Simulation summary

DFT-PBEsol predicts that zinc-blende cadmium selenide (pressurized to 6 GPa) has a theoretical bandgap energy of 0.62 eV. Experimentally, CdSe (sphalerite, F-43m) at ambient pressure has a band gap of 1.7 eV (300 K, direct).

PET-OMat-S (machine-learned potential) predicts that a freestanding sheet of CaZnCl₄ (biaxial in-plane strain ε = +0.75%) has an E(ε) − E(0) of 0.582 meV/atom and a mean in-plane 2D stress (positive = tensile) of 0.286 N/m.

PBE+U gives AgAuV2O4 in Ama2 a unit cell dimension a of 24.95 Å, a b-axis lattice constant of 5.338 Å and a unit-cell parameter c of 3.122 Å.

DFT-PBE predicts that rutile titanium dioxide (remark: doubtful) has a softest optical mode frequency at q = 0 (negative if unstable) of -104.4 1/cm.